First-principles data

At the HSE06 ΔSCF on r²SCAN+rVV10 geometries level, a Si atom (in a molecule with no bond to the surface; bonded to N and 3 C) of intact adsorbed SiMe3(NMe2) on amorphous SiO₂ with a surface OH density of 4.1 nm⁻² (coverage 0.69 × 10¹⁴ cm⁻²) (remark: not checked against measurements; one small patch, and a learned potential made the glass; the surface is metastable, as it has a lower form) shows a Si 2p3/2 binding energy shift with respect to Si bound to one N and 3 C in gaseous (dimethylamino)trimethylsilane of 0.13 eV.

According to ωB97M-V//r²SCAN+rVV10, the reaction N-H* + MoO2Cl2 → N-MoO2Cl* + HCl at a full inhibitor layer of methanesulfonic acid (bound by MeSO3H + NH2* → CH3SO3* + NH3; 3.4 per nm²) on amorphous Si₃N₄ with surface densities of 4.3 NH₂ and 4.3 NH per nm² (cell footprint 1.16 nm²) (remark: not checked against measurements; its edge-sharing tetrahedra may be unusually reactive; one patch of a glass that a learned potential made; the slab has a lower form) has a TS energy relative to separated reactants of 0.94 eV, a ΔE‡ (from the adsorbed state) of 1.80 eV, a ΔE_r for forming the adsorbed products from the non-interacting reactants of -0.07 eV and a ΔE, separated reactants → separated products of 0.22 eV.